Calculated properties

r²SCAN run on bixbyite yttrium oxide, defect pair of an aluminum dopant on an yttrium site and a zirconium dopant on an yttrium site, charge +1, C1 symmetry (remark: the structure may be metastable in r2SCAN) finished: average distance between the defect Al atom and 3 neighboring O atoms = 1.830 angstrom, total spin magnetic moment = 0 μ_B
LAK on r²SCAN geometries run on non-crystalline In–Ga–Zn oxide with [In]:[Ga]:[Zn] = 1:3:6, Zn atom (neighbours O at 1.88, 1.88 and 1.90 Å; nearest metal Zn at 2.80 Å; 1.69 Å from the defect) at an O vacancy with one H 4.0 Å away (charge 0; as H on metal; the missing O was bonded to 1 Ga and 3 Zn; the metals nearest to the vacant site are Zn at 1.6 Å, Zn at 1.7 Å, Zn at 1.8 Å, Zn at 3.5 Å and Zn at 3.5 Å) (remark: not checked against measurements; a learned potential made the glass; the isotropic part lacks core polarization; this form is never the stable one in HSE06) finished: ⁶⁷Zn Fermi contact coupling constant = -20.1 MHz, zinc-67 principal hyperfine parameter A of smallest magnitude = -13.1 MHz, principal value of A(⁶⁷Zn) with the second-largest magnitude = -22.3 MHz, principal value of A(⁶⁷Zn) with the largest magnitude = -24.8 MHz